Simulation summary

We ran PBEsol on a (100)-oriented film of La3GeN (approximately 10 Å thick, indexed in the ordered unit cell, with Gd on the outermost La sites) and found that its magnetic moment is 0.99 μB per atom.